First-principles data

* chalcopyrite-type CuPN2, (213) slab: DFT (r2SCAN) (remark: may be polar) surface formation energy 1.61 J/m2
* rhombohedral Bi2SeS2 [R3m, rhombohedral], (01-18) slab: r2SCAN+rVV10 surface formation energy 0.41 J/m2